Calculated properties

crystal & symmetry & theory & result & experiment \\
\hline
TlY$_{2}$Li & Fm$\bar{3}$m & r²SCAN & theoretical density 6.22 g cm⁻³; decomposition energy ΔE$_{d}$ (compound minus competing phases) 19 meV per atom; E$_{coh}$ 3.28 eV atom⁻¹; density of states at the Fermi level 0.60 per eV per atom & - \\
elpasolite CuNaK$_{2}$F$_{6}$ & - & r²SCAN & theoretical density 3.37 g cm⁻³; decomposition energy ΔE$_{d}$ (compound minus competing phases) -45 meV per atom; E$_{coh}$ 3.80 eV atom⁻¹ & - \\
GdOI & Pmmn & r²SCAN+rVV10 & theoretical density 6.04 g cm⁻³; decomposition energy ΔE$_{d}$ (compound minus competing phases) 135 meV per atom; E$_{coh}$ 5.72 eV atom⁻¹ & - \\
AuNaF$_{6}$ & R$\bar{3}$ & r²SCAN & theoretical density 4.86 g cm⁻³; decomposition energy ΔE$_{d}$ (compound minus competing phases) -182 meV per atom; E$_{coh}$ 2.85 eV atom⁻¹ & - \\
SnSrN$_{2}$ & I$\bar{4}$2d & r²SCAN+rVV10 & theoretical density 5.81 g cm⁻³; decomposition energy ΔE$_{d}$ (compound minus competing phases) -48 meV per atom; E$_{coh}$ 4.32 eV atom⁻¹ & - \\
WTiEu$_{2}$O$_{6}$ & Fm$\bar{3}$m & r²SCAN & theoretical density 8.58 g cm⁻³; decomposition energy ΔE$_{d}$ (compound minus competing phases) 83 meV per atom; E$_{coh}$ 6.42 eV atom⁻¹; density of states at the Fermi level 0.35 per eV per atom & - \\
Na$_{2}$Se & P4/nmm & r²SCAN+rVV10 & theoretical density 2.88 g cm⁻³; decomposition energy ΔE$_{d}$ (compound minus competing phases) 63 meV per atom; E$_{coh}$ 2.85 eV atom⁻¹ & Na2Se (Fm-3m): density = 2.5 g/cm³, cohesive energy = 2.72 eV per atom (heats of formation) \\
rock-salt VC & Fm-3m & r²SCAN & theoretical density 5.87 g cm⁻³; E$_{coh}$ 6.68 eV atom⁻¹; density of states at the Fermi level 0.54 per eV per atom & density = 5700 kg/m³, cohesive energy = 6.865 eV per atom (NaCl-type) \\
Cu$_{3}$ScP$_{2}$ & P$\bar{3}$m1 & r²SCAN & theoretical density 5.93 g cm⁻³; E$_{coh}$ 4.31 eV atom⁻¹; density of states at the Fermi level 0.069 per eV per atom & - \\
VBO$_{3}$ & C2/c & GGA-PBE & theoretical density 4.07 g cm⁻³; decomposition energy ΔE$_{d}$ (compound minus competing phases) 90 meV per atom; E$_{coh}$ 6.44 eV atom⁻¹ & - \\
AuCs$_{2}$P$_{7}$ & P1 & r²SCAN+rVV10 & theoretical density 3.49 g cm⁻³; E$_{coh}$ 3.36 eV atom⁻¹ & - \\
CoF4 & R-3 & r²SCAN+U & theoretical density 3.45 g cm⁻³; decomposition energy ΔE$_{d}$ (compound minus competing phases) 25 meV per atom & - \\